Computed values

Formula & Symmetry & Functional & Net moment [μB/atom] \\
\hline
USi3 & Pm-3m & DFT (r2SCAN) & 0.00 \\